1. LaPt2Si2 in #129: PBE theoretical band gap 0.00 eV; vs experiment: band gap = 0 eV (CaBe2Ge2 type, a metal, no gap)
2. CsTaS3 in #194: HSEsol theoretical band gap 0.00 eV
3. Li2Au2P2S6 in #12: HSE06 theoretical band gap 3.06 eV
4. (S4)(AsF6)2 in #2: r2SCAN+D4 theoretical band gap 2.57 eV
5. Na3AgS2 in Ibam: r2SCANh theoretical band gap 3.28 eV
6. Hf4Ta2O13 in #46: HSE06 theoretical band gap 4.39 eV
7. Tm2O2Se (thulium oxyselenide) in #194: HSE06 (remark: 4f levels left out) theoretical band gap 3.00 eV
8. LuSbSe3 in #62: HSE06 theoretical band gap 1.48 eV
9. ZnPtO3 in #148: HSE06 theoretical band gap 3.34 eV
10. Ba4HgCdP4 in #8: DD-RSH-CAM with spin-orbit coupling theoretical band gap 1.18 eV
11. Zr3N3SF in R-3m: HSE06 theoretical band gap 1.82 eV
12. BaCdAl in #62: r2SCAN+rVV10 theoretical band gap 0.00 eV
13. AcOBr (actinium oxybromide) in #129: HSE06 theoretical band gap 5.50 eV
14. AgSrScTe3 in #63: r2SCAN+rVV10 theoretical band gap 0.67 eV
15. Tl3NbS4 in #217: HSE06 theoretical band gap 3.13 eV; vs experiment: optical gap = 2.5 eV (optical transmittance edge)
16. CsYSe2 in #194: HSE06 theoretical band gap 2.74 eV